HfZnN2 (I-42d), +2.4% biaxial (001) strain at constant perpendicular cell length by GW (G0W0@HSE06) -> calculated VBM–CBM gap 3.43 eV
Ti2TaC2N (P3m1) by HSE -> calculated VBM–CBM gap 0.00 eV
ordered Hf0.5Zr0.5S2 (P2/m), -2.4% biaxial (001) strain at constant perpendicular cell length by HSE06+D3(BJ) -> calculated VBM–CBM gap 1.42 eV
ordered Ti2CoAl1.5Ga1.5 (I4/mmm) by HSE -> calculated VBM–CBM gap 0.00 eV
Cs2Al2As2S (C2/m), at 6 GPa by HSE -> calculated VBM–CBM gap 2.17 eV
Pt3Ba2 (P-3m1) by HSE -> calculated VBM–CBM gap 0.00 eV
Al4CaAs4Se (R3m) by optB88-vdW -> calculated VBM–CBM gap 1.11 eV
Sr3OSe2 (P-3m1), in the unit cell of Sr3OS2 by WC -> calculated VBM–CBM gap 1.79 eV